formula  case  functional  remark  E(+2/+1) − Ev, 1L-WSe2 [eV]
V_O near the a-HfO2/1L-WSe2 interface  2.0 Å into the amorphous HfO2 from interface 2, at a site bonded to 3 Hf  HISS  one site in one model; one charge is only metastable; a lower structure may be missing; the same calculation in HSE06 missed its lab check  1.89